DFT results

Within OFR2, Fe8Si (I4/mmm) (treated as non-magnetic) (remark: doubtful: it includes the strain energy of another functional's geometry) is found to have an energy relative to the ferromagnetic start of 59.21 meV per Fe atom.

Within hybrid DFT (HSE06), ordered PbHgS1.5Te0.5 (Pmmm) is found to have a computed band gap of 0.00 eV.

B3Hf2Nb2 (C2/m) (-1% (001) biaxial strain) was studied in DFT (r2SCAN), where its density of states within about 0.2 eV of the Fermi level equals 0.404 states/eV per atom, its energy relative to the unstrained cell equals 3.250 meV/atom and its mean in-plane stress, positive in tension equals -3.456 GPa.

ordered Hf0.6Ti0.4Se1.8Te0.2 (P3m1) ([11-20] axis strained uniaxially by -1.5%) was studied in r2SCAN+D3(BJ), where its lattice constant a equals 3.687 Å, its lattice constant c equals 31.07 Å, its density equals 6.732 g/cm³, its mean distance to the nearest neighbour equals 2.622 Å, its shortest distance from Te to its first shell of neighbours equals 2.785 Å and its longest distance from Te to its first shell of neighbours equals 2.798 Å.